We ran r²SCAN+rVV10 on hexafluorobutadiene adsorbed on α-cristobalite SiO2(101) with 2.4 OSiMe3 and 2.4 OH per nm² (coverage 0.61 per nm², intact) (remark: one of several forms of this termination; at best metastable, as a reacted form is lower in r2SCAN+rVV10) and found that its net atoms-in-molecules (Bader) charge on the adsorbate is -0.04 e and its vacuum level shift ΔE_vac due to adsorption is 0.14 eV.